Calculated properties

thermal ALD of RuAl on Al/Ru-terminated RuAl(110) from RuCl4, then Al(C2H5)3 (doses: 10 Pa for 2 s then 100 Pa for 10 s, with 5 s purges) was studied in a mean-field microkinetic model on optB88-vdW//rev-vdW-DF2 (worse than guessing on published processes) (remark: this model missed its lab check; growth from the precursor alone may be false; self-limited growth, off the film's composition, with solid C favoured; the amount may depend on the film's assumed reach; the outcome rests on a by-product's vapour pressure, which is very unsure), where its net Al GPC at 200 °C equals 35 atoms/nm² and its net Ru GPC at 200 °C equals 18 atoms/nm². NiAl growth on the Al-terminated NiAl(100) surface by thermal ALD with sequential pulses of the TMEDA adduct of NiCl₂ and then Al(C₂H₅)₃ (doses: 10 Pa for 2 s then 100 Pa for 10 s, with 5 s purges, tmeda: tetramethylethylenediamine) was studied in a mean-field microkinetic model on optB88-vdW//rev-vdW-DF2 (worse than guessing on published processes) (remark: this model missed its lab check; growth from the precursor alone may be false; the precursor already loosens a ligand as it lands; the model has no sink for the precursor's carbon, so any that stays limits growth; self-limited growth, off the film's composition, with solid C favoured), where its net Al GPC at 100 °C equals 0.023 atoms/nm² and its net Ni GPC at 100 °C equals 3.0 atoms/nm².